Computed values

In2Ga3As5 in C2, (100) surface, 13.9 Å film by DFT (PBEsol) → electron affinity (EA) 3.90 eV
Bi2Se3 in Pnma, (100) surface, 11.7 Å film by WC → electron affinity (EA) 4.36 eV
SSeW in P3m1, two-dimensional (2D) nanosheet, 1L by PBE+D3(BJ) (remark: doubtful) → electron affinity (EA) 3.95 eV
zinc-blende GeSi, (110) face, 5.9 Å thick hydrogen-passivated film by DFT (r2SCAN) → electron affinity (EA) 3.07 eV
Al5AsSb4 in R3m, (11-20) face, d_slab = 4.3 Å by DFT (PBEsol) → electron affinity (EA) 3.80 eV
magnesium metasilicate in C2/m, (001) face, d_slab = 5.5 Å by DFT (PBEsol) → electron affinity (EA) 3.59 eV
BC5Li in Amm2, (010) face, d_slab = 7.6 Å by RPBE → electron affinity (EA) 4.53 eV
SnBiSbTe4 in R3m, sheet, 2 layers by r2SCAN+rVV10 (remark: doubtful) → electron affinity (EA) 4.27 eV